Pb3S2Te in P63mc was studied in LDA, where its hole effective mass (harmonic mean over directions) equals 0.449 m_0. Within r2SCAN, TlAg₂RbSe₂ in C2/m, no. 12 is found to have a hole effective mass (harmonic mean over directions) of 0.463 m_0 and an energy relative to the P3̄m1 ordering with 25% unlike pairs of 10.24 meV per atom. Within OFR2, CsNa2Au3Sb2 in R-3m is found to have a hole effective mass (harmonic mean over directions) of 0.197 m_0 and a median energy of optical transitions of 2.168 eV. Within r2SCAN, Na2Nb2Se3S in P3m1 is found to have a hole effective mass (harmonic mean over directions) of 0.686 m_0, a Hill-averaged shear modulus G_H of 47.41 GPa, a Hill-averaged Young's modulus of 116.8 GPa, a second-order elastic constant C11 of 149.4 GPa and a second-order elastic constant C12 of 45.18 GPa. C₅H₁₀N₂Te₂ in C2/c, no. 15 (external pressure of 2 GPa) was studied in rVV10, where its hole effective mass (harmonic mean over directions) equals 0.856 m_0. B₆P₅As in Cm, no. 8 (+3.38% shear deformation between [001] and [010]) was studied in r2SCAN, where its hole effective mass (harmonic mean over directions) equals 0.263 m_0, its ΔE vs. the undeformed cell equals 7.374 meV per atom and its stress in shear equals 5.840 GPa. Within TM, GaAlNa₂SSe₃ in P1, no. 1 is found to have a hole effective mass (harmonic mean over directions) of 0.630 m_0. Within PBEsol, CuBaTeF in P4/nmm, no. 129 is found to have a hole effective mass (harmonic mean over directions) of 0.472 m_0. CdCa₂PSb in Cmc2₁, no. 36 (-1% uniaxial deformation along [100]) was studied in PBEsol, where its hole effective mass (harmonic mean over directions) equals 0.398 m_0, its ΔE vs. the undeformed cell equals 0.736 meV per atom and its uniaxial stress (+ tensile, − compressive) equals -0.849 GPa. Within GLLB-SC, Cd₃BeTeSe₃ in R3m, no. 160 is found to have a hole effective mass (harmonic mean over directions) of 0.388 m_0. Within TPSS, K₂O₈IBr in I4̄m2, no. 119 is found to have a hole effective mass (harmonic mean over directions) of 3.513 m_0. Within PBEsol, BiCa₂I in R3̄m, no. 166 is found to have a hole effective mass (harmonic mean over directions) of 0.340 m_0, a Hill-averaged shear modulus G_H of 14.78 GPa, a Hill-averaged Young's modulus of 37.34 GPa, a second-order elastic constant C11 of 50.14 GPa and a second-order elastic constant C12 of 17.94 GPa.